Relaxed structures from a DFT study of one Ta atom on free-standing monolayer 1H-MoSe2 with a vacancy of one Mo and three of its Se neighbours (cut from the upper face)

They can include metastable forms and reference structures, such as a clean host or a free molecule. Learned potentials proposed many of the starting structures, and made any amorphous part.

A slab (Mo26Se51Ta, net moment 5 μB), relaxed in r2SCAN+rVV10:
78
Lattice="14.8664 8.5831 0 -14.8664 8.5831 0 0 0 17" pbc="T T F"
Se -3.413 13.298 6.718
Se -0.03 13.319 6.733
Se 3.354 13.297 6.716
Se -13.289 7.715 6.783
Se -9.949 7.658 6.837
Se 9.89 7.657 6.838
Se 13.229 7.716 6.785
Se -3.274 1.919 6.887
Se 3.214 1.919 6.887
Se -4.956 4.763 6.918
Se 4.896 4.763 6.918
Se 8.192 4.756 6.865
Se -6.629 7.623 6.896
Se -3.304 7.615 6.939
Se 3.245 7.615 6.938
Se 6.569 7.622 6.896
Se -8.308 10.482 6.887
Se -4.992 10.456 6.88
Se -1.642 10.479 6.913
Se 1.582 10.478 6.912
Se 4.933 10.455 6.879
Se 8.249 10.481 6.886
Se 6.615 13.339 6.864
Se -1.646 4.702 6.961
Se 1.586 4.702 6.961
Se -0.03 7.581 6.981
Mo -1.764 14.311 8.309
Mo 1.706 14.311 8.308
Mo 9.899 5.72 8.465
Mo -11.623 8.559 8.474
Mo -8.306 8.571 8.538
Mo 8.246 8.571 8.537
Mo 11.563 8.56 8.475
Mo -6.641 11.434 8.529
Mo 6.582 11.434 8.528
Mo -3.328 11.458 8.499
Mo 3.269 11.458 8.498
Mo -0.03 11.556 8.527
Mo 4.909 14.303 8.464
Mo -1.712 2.817 8.63
Mo 1.652 2.817 8.63
Mo 4.91 2.837 8.556
Mo -0.03 5.65 8.638
Mo -6.631 5.716 8.551
Mo -3.312 5.703 8.593
Mo 3.253 5.703 8.593
Mo 6.571 5.716 8.551
Mo -4.984 8.573 8.566
Mo -1.673 8.591 8.606
Mo 1.613 8.59 8.606
Mo 4.925 8.573 8.565
Mo 9.896 11.42 8.556
Ta -0.029 16.36 8.723
Se -0.03 1.491 9.83
Se -3.276 13.422 10.094
Se 3.218 13.421 10.093
Se -0.028 14.052 10.132
Se -4.996 4.744 10.219
Se 4.936 4.744 10.22
Se 8.266 4.774 10.165
Se -10.022 7.589 10.154
Se -6.659 7.623 10.21
Se -3.339 7.632 10.246
Se 3.28 7.632 10.245
Se 6.599 7.623 10.21
Se 9.962 7.59 10.155
Se -11.588 10.377 10.223
Se 11.528 10.378 10.223
Se -8.286 10.476 10.199
Se -4.968 10.514 10.186
Se 4.909 10.514 10.185
Se 8.225 10.477 10.198
Se -1.664 10.587 10.198
Se 1.605 10.587 10.197
Se 6.541 13.357 10.164
Se -1.71 4.688 10.284
Se 1.651 4.688 10.284
Se -0.029 7.617 10.268

A slab (Mo26Se51Ta, net moment 1 μB), relaxed in r2SCAN+rVV10:
78
Lattice="14.8664 8.5831 0 -14.8664 8.5831 0 0 0 17" pbc="T T F"
Se 3.166 1.943 6.737
Se -4.851 4.676 6.745
Se 4.962 4.754 6.732
Se -6.587 7.6 6.668
Se -3.251 7.592 6.723
Se 3.319 7.612 6.743
Se -9.977 7.659 6.655
Se -8.268 10.48 6.676
Se -4.916 10.486 6.682
Se 1.689 10.471 6.746
Se 4.998 10.477 6.725
Se 0.017 13.316 6.739
Se 3.271 13.345 6.702
Se 6.641 13.321 6.682
Se -6.568 13.359 6.749
Se -3.241 13.477 6.654
Se -1.536 4.724 6.813
Se 1.613 4.752 6.779
Se 0.035 7.613 6.779
Se 6.635 7.628 6.76
Se 9.942 7.627 6.754
Se 8.376 10.445 6.806
Se -1.602 10.49 6.762
Se -2.775 1.681 6.927
Ta 12.531 7.504 7.086
Se 1.117 16.426 7.345
Mo -9.908 5.73 8.311
Mo -6.57 5.697 8.332
Mo -11.627 8.561 8.293
Mo -8.268 8.559 8.315
Mo -4.94 8.567 8.332
Mo -6.59 11.405 8.339
Mo 1.634 14.281 8.347
Mo -3.259 5.712 8.413
Mo 3.323 5.715 8.407
Mo 6.619 5.706 8.396
Mo -1.632 8.582 8.404
Mo 1.692 8.583 8.414
Mo 4.97 8.577 8.397
Mo -9.911 11.405 8.362
Mo 0.072 11.427 8.43
Mo 3.346 11.438 8.386
Mo 6.653 11.437 8.376
Mo -3.299 11.468 8.37
Mo -4.905 14.297 8.435
Mo -4.821 2.816 8.462
Mo 1.653 2.928 8.51
Mo 0.042 5.745 8.483
Mo 8.254 8.527 8.493
Mo -1.601 14.008 8.522
Mo -1.438 3.023 8.655
Mo 11.143 8.667 8.812
Se 13.406 7.754 9.432
Se 0.086 1.79 10.002
Se 4.973 4.709 10.037
Se -8.249 4.793 9.985
Se -4.948 4.768 10.038
Se -9.972 7.621 9.959
Se -6.612 7.612 9.974
Se -3.318 7.648 10.035
Se -11.551 10.387 10.038
Se -8.248 10.44 9.99
Se -4.943 10.457 9.999
Se -1.647 10.499 10.042
Se 4.998 10.503 10.043
Se -6.606 13.274 10.02
Se 3.337 13.402 9.998
Se 1.727 4.792 10.137
Se 3.335 7.622 10.067
Se 6.555 7.596 10.089
Se 0.03 7.686 10.093
Se 1.726 10.48 10.073
Se 8.291 10.511 10.074
Se -1.635 4.909 10.202
Se -3.312 13.276 10.152
Se 0.167 13.342 10.167
Se -3.19 2.03 10.274
Se 9.721 7.452 10.346

A slab (Mo26Se51Ta, net moment 3 μB), relaxed in r2SCAN+rVV10:
78
Lattice="14.8664 8.5831 0 -14.8664 8.5831 0 0 0 17" pbc="T T F"
Se -4.905 4.698 6.72
Se 4.958 4.744 6.737
Se -6.62 7.613 6.699
Se -3.284 7.565 6.735
Se 3.297 7.58 6.729
Se 6.653 7.61 6.735
Se -10.016 7.675 6.685
Se 8.325 10.448 6.72
Se -8.275 10.486 6.719
Se -4.936 10.486 6.729
Se -1.649 10.465 6.737
Se 1.628 10.472 6.719
Se 4.943 10.474 6.699
Se 6.583 13.343 6.681
Se 3.192 13.385 6.685
Se 3.188 1.91 6.76
Se -1.587 4.582 6.826
Se 1.594 4.648 6.789
Se -0.003 7.544 6.764
Se 10.085 7.632 6.826
Se 11.858 10.297 6.831
Se -6.556 13.362 6.764
Se -3.249 13.427 6.789
Se -0.081 13.416 6.76
Se 1.351 16.363 6.776
Mo -6.612 5.691 8.338
Mo -11.688 8.576 8.345
Mo 6.612 11.429 8.338
Mo 4.883 14.324 8.314
Mo 1.575 14.383 8.345
Mo -3.284 5.656 8.403
Mo 3.299 5.673 8.4
Mo 6.619 5.703 8.396
Mo -1.65 8.548 8.396
Mo -8.302 8.562 8.351
Mo -4.957 8.551 8.366
Mo 1.652 8.554 8.384
Mo 4.962 8.566 8.366
Mo 8.306 8.565 8.403
Mo -9.929 11.418 8.389
Mo -6.603 11.423 8.384
Mo -3.284 11.437 8.4
Mo -0.007 11.438 8.389
Mo 9.981 11.38 8.389
Mo 3.28 11.457 8.351
Mo 1.565 2.785 8.495
Mo 0.004 5.643 8.456
Mo -4.905 14.306 8.455
Mo -1.65 14.383 8.494
Mo -1.532 2.736 8.573
Mo 11.712 8.508 8.572
Ta 14.703 8.655 8.587
Se -4.974 4.724 10.016
Se 4.96 4.737 10.049
Se -10.018 7.618 9.984
Se -6.638 7.593 9.999
Se -3.316 7.591 10.037
Se 3.316 7.609 10.033
Se 6.615 7.625 10.037
Se -8.267 10.452 10.026
Se -4.952 10.455 10.033
Se -1.642 10.468 10.049
Se 1.662 10.481 10.026
Se 4.951 10.5 9.999
Se 8.269 10.494 10.016
Se 3.24 13.415 9.984
Se 6.561 13.355 9.97
Se -1.657 4.718 10.129
Se 1.68 4.709 10.103
Se 0.007 7.607 10.06
Se 9.932 7.624 10.129
Se -11.586 10.416 10.052
Se -6.604 13.322 10.06
Se -3.258 13.321 10.103
Se 0.033 13.374 10.051
Se 11.58 10.457 10.15
Se 0.082 1.831 10.319
Se -1.566 16.145 10.318

A slab (Mo26Se51Ta, net moment 3 μB), relaxed in r2SCAN+rVV10:
78
Lattice="14.8664 8.5831 0 -14.8664 8.5831 0 0 0 17" pbc="T T F"
Se -0.009 13.204 6.601
Se 13.228 7.641 6.81
Se -1.646 10.403 6.841
Se 1.647 10.387 6.829
Se -3.262 13.37 6.834
Se 3.28 13.36 6.802
Se -3.23 1.94 6.92
Se 3.295 7.535 6.944
Se -3.305 7.569 6.95
Se 6.614 7.593 6.947
Se 9.932 7.638 6.902
Se -13.272 7.671 6.921
Se -9.949 7.662 6.945
Se 4.956 10.445 6.902
Se -4.948 10.474 6.938
Se 8.266 10.473 6.934
Se 6.571 13.359 6.947
Se 3.22 1.891 6.988
Se -1.605 4.647 6.983
Se 1.591 4.604 7.006
Se 4.956 4.722 6.981
Se -4.97 4.755 6.955
Se -0.005 7.523 6.954
Se -6.624 7.623 6.967
Se -8.276 10.473 6.98
Se -6.576 13.344 6.96
Mo -1.405 14.216 8.35
Mo 0.008 11.449 8.401
Mo 1.436 14.142 8.35
Mo 11.614 8.619 8.505
Mo 3.249 11.447 8.486
Mo -3.223 11.47 8.517
Mo -0.008 5.633 8.649
Mo 3.288 5.648 8.632
Mo -6.632 5.71 8.612
Mo -3.302 5.67 8.619
Mo 6.628 5.7 8.619
Mo -1.64 8.548 8.579
Mo 1.641 8.534 8.569
Mo 4.941 8.548 8.585
Mo -11.605 8.574 8.592
Mo -8.282 8.565 8.634
Mo -4.941 8.568 8.606
Mo 8.277 8.564 8.588
Ta 14.76 8.594 8.558
Mo -9.93 11.414 8.649
Mo -6.582 11.434 8.611
Mo 6.579 11.425 8.573
Mo 9.917 11.426 8.597
Mo -4.861 14.318 8.566
Mo 4.854 14.32 8.563
Mo 1.54 2.726 8.696
Mo -1.571 2.767 8.665
Se 1.596 10.544 10.138
Se -3.029 13.436 10.12
Se 3.053 13.372 10.12
Se 3.287 7.602 10.249
Se 10.027 7.633 10.208
Se -4.865 10.52 10.222
Se 4.882 10.501 10.195
Se 8.241 10.477 10.237
Se -1.571 10.559 10.156
Se 6.52 13.343 10.225
Se -6.52 13.361 10.245
Se 0.151 15.375 10.232
Se -4.974 4.736 10.264
Se -1.667 4.679 10.299
Se 1.641 4.661 10.308
Se 4.968 4.748 10.287
Se -9.999 7.596 10.256
Se -6.605 7.616 10.271
Se -3.286 7.609 10.256
Se 0.001 7.599 10.253
Se 6.617 7.624 10.253
Se -11.607 10.424 10.294
Se 11.59 10.433 10.254
Se -8.238 10.48 10.281
Se -0.05 1.734 10.399

A slab (Mo26Se51Ta, net moment 3 μB), relaxed in r2SCAN+rVV10:
78
Lattice="14.8664 8.5831 0 -14.8664 8.5831 0 0 0 17" pbc="T T F"
Se -1.84 16.084 6.565
Se 9.722 7.544 6.676
Se -3.356 13.256 6.794
Se -0.024 13.348 6.82
Se -2.934 1.852 6.928
Se -8.248 4.785 6.929
Se 4.907 4.754 6.933
Se -6.586 7.6 6.944
Se 6.537 7.623 6.887
Se -9.955 7.689 6.927
Se -4.96 10.446 6.915
Se -8.29 10.451 6.935
Se -1.63 10.477 6.938
Se 4.965 10.503 6.916
Se 8.346 10.497 6.896
Se -6.692 13.281 6.856
Se 3.273 13.377 6.878
Se 3.219 1.957 6.959
Se -4.865 4.726 6.959
Se 1.6 4.735 7.014
Se -1.565 4.832 6.963
Se -3.274 7.622 6.98
Se 0.018 7.641 7.005
Se 3.268 7.631 6.955
Se 1.654 10.509 6.951
Se -13.654 7.996 7.701
Mo 11.369 8.31 8.329
Ta 13.824 9.137 8.392
Mo -5.005 14.269 8.443
Mo -1.754 14.337 8.353
Mo 6.585 5.712 8.548
Mo 8.246 8.546 8.5
Mo 1.607 14.32 8.466
Mo 4.947 2.856 8.604
Mo -6.565 5.689 8.59
Mo -3.253 5.721 8.647
Mo 3.293 5.727 8.62
Mo -9.955 5.761 8.562
Mo -8.252 8.55 8.604
Mo -4.95 8.577 8.606
Mo -1.639 8.611 8.638
Mo 1.661 8.625 8.632
Mo 4.942 8.594 8.579
Mo -11.516 8.665 8.617
Mo -6.621 11.415 8.558
Mo -3.311 11.448 8.553
Mo 6.647 11.434 8.553
Mo 10.058 11.352 8.552
Mo -0.008 11.507 8.571
Mo 3.318 11.486 8.578
Mo 1.657 2.868 8.707
Mo -1.483 3.095 8.715
Mo 0.014 5.753 8.696
Se 11.793 10.18 10.099
Se -3.303 13.448 10.122
Se -0.09 13.575 10.127
Se -4.903 4.659 10.233
Se 4.978 4.773 10.246
Se 9.899 7.535 10.155
Se 6.618 7.631 10.2
Se 8.346 10.449 10.173
Se -8.245 10.476 10.24
Se -4.952 10.514 10.233
Se 4.983 10.518 10.223
Se -1.651 10.564 10.246
Se 1.654 10.579 10.249
Se -6.602 13.343 10.174
Se 6.595 13.344 10.204
Se 3.225 13.438 10.198
Se 0.064 1.803 10.326
Se 1.694 4.768 10.326
Se -9.927 7.62 10.265
Se -6.588 7.591 10.256
Se -3.305 7.653 10.286
Se 0.022 7.7 10.316
Se 3.322 7.655 10.271
Se -11.538 10.478 10.316
Se -1.638 4.858 10.435

A slab (Mo26Se51Ta, net moment 3 μB), relaxed in r2SCAN+rVV10:
78
Lattice="14.8664 8.5831 0 -14.8664 8.5831 0 0 0 17" pbc="T T F"
Se 4.907 4.723 6.722
Se -4.957 4.769 6.738
Se 8.285 4.784 6.682
Se -6.652 7.635 6.736
Se -3.296 7.605 6.73
Se 3.285 7.59 6.736
Se 6.621 7.639 6.7
Se 10.016 7.7 6.685
Se -8.324 10.472 6.722
Se -4.942 10.499 6.7
Se -1.627 10.496 6.72
Se 1.651 10.49 6.738
Se 4.937 10.511 6.73
Se 8.275 10.511 6.72
Se -3.191 13.409 6.685
Se 3.01 1.739 6.831
Se -3.187 1.935 6.76
Se 1.589 4.607 6.827
Se -1.592 4.673 6.79
Se -8.31 4.804 6.765
Se 0.005 7.569 6.765
Se -10.083 7.658 6.827
Se 13.515 7.804 6.775
Se 0.081 13.44 6.76
Se 3.25 13.452 6.79
Mo 6.613 5.716 8.339
Mo 9.984 5.765 8.315
Mo 11.689 8.6 8.345
Mo -6.611 11.454 8.339
Mo -1.575 14.408 8.345
Mo 4.887 2.822 8.391
Mo -4.937 2.86 8.39
Mo -6.617 5.728 8.397
Mo -3.298 5.698 8.401
Mo 3.286 5.681 8.405
Mo -8.305 8.59 8.405
Mo -4.961 8.591 8.367
Mo -1.651 8.579 8.385
Mo 1.651 8.573 8.397
Mo 4.958 8.576 8.367
Mo 8.303 8.587 8.352
Mo 6.603 11.448 8.385
Mo -3.279 11.482 8.352
Mo 0.007 11.463 8.39
Mo 3.285 11.463 8.401
Mo -1.564 2.81 8.495
Mo -0.002 5.667 8.457
Mo 4.906 14.332 8.456
Mo 1.65 14.408 8.495
Ta 0.164 0.096 8.585
Mo 1.534 2.76 8.574
Mo -11.71 8.533 8.574
Se 4.975 4.749 10.018
Se -4.959 4.761 10.05
Se 8.306 4.797 9.971
Se -6.613 7.65 10.039
Se -3.314 7.633 10.034
Se 3.317 7.616 10.039
Se 6.639 7.619 10
Se 10.019 7.643 9.984
Se -8.267 10.519 10.017
Se -4.95 10.525 10
Se -1.66 10.506 10.027
Se 1.643 10.493 10.05
Se 4.953 10.481 10.034
Se 8.268 10.477 10.027
Se -3.239 13.44 9.984
Se -1.679 4.733 10.104
Se 1.659 4.743 10.13
Se -9.931 7.65 10.13
Se -0.006 7.631 10.061
Se 11.587 10.441 10.052
Se 3.259 13.347 10.104
Se 6.605 13.347 10.061
Se -0.032 13.399 10.052
Se 3.288 1.9 10.152
Se -0.081 1.855 10.318
Se 1.565 16.17 10.318

A slab (Mo26Se51Ta, net moment 3 μB), relaxed in r2SCAN+rVV10:
78
Lattice="14.8664 8.5831 0 -14.8664 8.5831 0 0 0 17" pbc="T T F"
Se -0.003 1.913 6.654
Se 13.208 7.628 6.655
Se -13.218 7.631 6.774
Se -3.304 1.908 6.889
Se 3.291 1.908 6.924
Se 1.661 4.749 6.943
Se -1.669 4.767 6.925
Se 9.903 7.645 6.925
Se -3.283 13.353 6.943
Se -0.007 13.361 6.924
Se 4.947 4.75 7.029
Se -8.252 4.764 7.027
Se -4.957 4.753 7.028
Se 8.241 4.759 7.013
Se -9.907 7.65 6.955
Se -6.604 7.63 7.043
Se -3.304 7.638 7.035
Se -0.001 7.65 7.013
Se 3.298 7.63 7.039
Se 6.6 7.625 7.035
Se -8.281 10.492 7.039
Se -4.959 10.495 7.039
Se -1.64 10.507 7.029
Se 1.639 10.508 7.039
Se 4.957 10.487 7.043
Se 8.272 10.499 7.028
Se 3.288 13.338 6.955
Ta -0.083 0.048 8.299
Mo -1.541 2.772 8.462
Mo 1.519 2.762 8.494
Mo 11.695 8.531 8.462
Mo -11.654 8.554 8.524
Mo 1.631 14.398 8.524
Mo -1.633 14.469 8.494
Mo -9.956 5.748 8.624
Mo -0.006 5.676 8.603
Mo 9.947 5.75 8.603
Mo -4.89 2.823 8.655
Mo 4.892 2.836 8.674
Mo -6.604 5.714 8.691
Mo -3.287 5.692 8.656
Mo 3.283 5.687 8.663
Mo 6.602 5.71 8.686
Mo -8.286 8.579 8.68
Mo -4.953 8.588 8.7
Mo -1.644 8.593 8.686
Mo 1.641 8.589 8.691
Mo 4.952 8.578 8.7
Mo 8.293 8.583 8.656
Mo 6.616 11.445 8.691
Mo -6.618 11.45 8.691
Mo -3.284 11.48 8.664
Mo -0.01 11.511 8.674
Mo 3.293 11.469 8.679
Se -3.011 1.738 10.197
Se 3.049 1.779 10.226
Se -1.592 4.608 10.226
Se 1.573 4.613 10.239
Se 10.08 7.657 10.226
Se -3.209 13.497 10.239
Se -0.016 13.636 10.226
Se -4.915 4.723 10.326
Se 4.921 4.738 10.335
Se -8.302 4.793 10.322
Se 8.308 4.802 10.311
Se -6.625 7.628 10.346
Se -3.285 7.599 10.336
Se -0.005 7.57 10.311
Se 3.284 7.597 10.34
Se 6.642 7.628 10.335
Se -10.047 7.652 10.264
Se -8.305 10.487 10.336
Se -4.937 10.524 10.34
Se -1.643 10.535 10.335
Se 1.632 10.531 10.336
Se 4.948 10.506 10.345
Se 8.318 10.477 10.326
Se 3.216 13.458 10.264

A slab (Mo26Se51Ta, net moment 3 μB), relaxed in r2SCAN+rVV10:
78
Lattice="14.8664 8.5831 0 -14.8664 8.5831 0 0 0 17" pbc="T T F"
Se -3.386 13.307 6.715
Se 0 13.332 6.734
Se 3.381 13.311 6.717
Se -13.264 7.732 6.784
Se -9.922 7.67 6.839
Se 9.918 7.669 6.836
Se 13.253 7.722 6.777
Se -3.245 1.93 6.886
Se 3.242 1.932 6.888
Se -8.223 4.768 6.865
Se -4.927 4.775 6.917
Se 4.925 4.775 6.918
Se 8.22 4.767 6.864
Se -6.6 7.634 6.896
Se -3.275 7.627 6.939
Se 3.274 7.628 6.939
Se 6.598 7.635 6.896
Se -8.28 10.493 6.887
Se -4.964 10.466 6.879
Se -1.613 10.491 6.913
Se 1.611 10.491 6.914
Se 4.961 10.469 6.88
Se 8.278 10.494 6.886
Se -1.616 4.714 6.96
Se 1.616 4.714 6.962
Se 0 7.593 6.981
Mo -1.74 14.322 8.305
Mo 1.736 14.328 8.309
Mo -9.929 5.732 8.465
Mo 9.927 5.731 8.463
Mo -11.595 8.571 8.476
Mo -8.277 8.582 8.538
Mo 8.275 8.583 8.537
Mo 11.595 8.569 8.472
Mo -6.613 11.446 8.529
Mo 6.611 11.446 8.529
Mo -3.301 11.469 8.498
Mo 3.298 11.472 8.499
Mo -0.002 11.569 8.527
Mo -1.681 2.827 8.628
Mo 1.683 2.83 8.632
Mo -6.602 5.727 8.551
Mo -3.283 5.714 8.592
Mo 0 5.662 8.638
Mo 3.282 5.716 8.593
Mo 6.6 5.728 8.551
Mo -4.956 8.584 8.565
Mo -1.643 8.603 8.606
Mo 1.642 8.603 8.607
Mo 4.954 8.585 8.566
Mo -9.927 11.432 8.556
Mo 9.927 11.431 8.555
Ta -0.009 16.372 8.721
Se 0.001 1.502 9.828
Se -3.249 13.434 10.092
Se 3.246 13.435 10.094
Se -0.003 14.06 10.128
Se -4.966 4.755 10.219
Se 4.965 4.756 10.22
Se -9.994 7.601 10.155
Se -6.63 7.634 10.21
Se -3.31 7.644 10.245
Se 3.309 7.645 10.246
Se 6.629 7.635 10.209
Se 9.994 7.601 10.152
Se -11.558 10.389 10.224
Se 11.561 10.387 10.221
Se -8.256 10.489 10.199
Se -4.939 10.525 10.186
Se 4.938 10.526 10.186
Se 8.256 10.488 10.198
Se -1.636 10.6 10.198
Se 1.633 10.6 10.198
Se -6.572 13.369 10.164
Se 6.571 13.369 10.165
Se -1.68 4.698 10.283
Se 1.68 4.701 10.285
Se -0.001 7.629 10.269

A slab (Mo26Se51Ta, net moment 3 μB), relaxed in r2SCAN+rVV10:
78
Lattice="14.8664 8.5831 0 -14.8664 8.5831 0 0 0 17" pbc="T T F"
Se -13.221 7.721 6.681
Se 13.22 7.721 6.682
Se 0 13.365 6.849
Se -3.248 1.907 6.948
Se 3.247 1.907 6.948
Se -8.256 4.768 6.94
Se 8.255 4.768 6.94
Se -9.929 7.666 6.896
Se 9.928 7.667 6.896
Se -3.278 13.354 6.87
Se 3.277 13.354 6.87
Se -1.609 4.664 7.016
Se 1.608 4.664 7.016
Se -4.939 4.764 6.973
Se 4.938 4.764 6.973
Se -6.6 7.633 6.967
Se -3.278 7.603 7.001
Se -0.001 7.571 7.029
Se 3.277 7.603 7.001
Se 6.599 7.633 6.967
Se -8.265 10.493 6.951
Se -4.936 10.481 6.962
Se -1.625 10.479 6.983
Se 1.624 10.479 6.983
Se 4.935 10.481 6.962
Se 8.264 10.493 6.951
Mo -1.623 14.454 8.426
Mo 1.622 14.454 8.426
Ta 0 16.973 8.414
Mo 9.957 5.748 8.544
Mo -11.652 8.529 8.505
Mo 11.651 8.529 8.505
Mo 4.908 14.331 8.544
Mo -6.613 5.719 8.615
Mo -3.285 5.678 8.648
Mo 3.284 5.678 8.648
Mo 6.612 5.719 8.615
Mo -8.285 8.586 8.6
Mo -4.948 8.58 8.633
Mo 4.947 8.58 8.633
Mo 8.284 8.586 8.6
Mo -9.923 11.424 8.61
Mo -6.598 11.446 8.604
Mo 6.597 11.446 8.604
Mo 9.922 11.425 8.61
Mo -3.277 11.476 8.596
Mo 0 11.519 8.61
Mo 3.275 11.476 8.596
Mo -1.603 2.739 8.655
Mo 1.602 2.738 8.655
Mo -0.001 5.633 8.685
Mo -1.643 8.577 8.661
Mo 1.642 8.577 8.661
Se 0 1.556 10.225
Se -10.025 7.622 10.211
Se 10.024 7.622 10.211
Se -11.598 10.372 10.24
Se 11.597 10.372 10.24
Se -6.552 13.373 10.236
Se 6.551 13.374 10.235
Se -3.194 13.483 10.174
Se 3.193 13.483 10.174
Se 0 13.687 10.169
Se -1.659 4.638 10.315
Se 1.658 4.638 10.315
Se -4.965 4.74 10.281
Se 4.964 4.74 10.281
Se -6.634 7.631 10.27
Se -3.304 7.609 10.301
Se -0.001 7.595 10.318
Se 3.303 7.609 10.301
Se 6.633 7.631 10.27
Se -8.259 10.488 10.263
Se -4.93 10.522 10.265
Se 4.929 10.522 10.265
Se 8.258 10.488 10.263
Se -1.637 10.551 10.279
Se 1.636 10.551 10.279
